First-principles data

Na2CdSe2 (Ibam) was studied in PET-OMat-S+D3(BJ) (machine-learned potential), where its shear modulus (Hill average) equals 11.37 GPa, its Young's modulus (Hill average) equals 29.91 GPa, its Poisson's ratio (Hill average) equals 0.315, its longitudinal speed of sound in a polycrystal equals 3.181 km/s, its transverse speed of sound in a polycrystal equals 1.654 km/s and its elastic Debye temperature equals 187.8 K.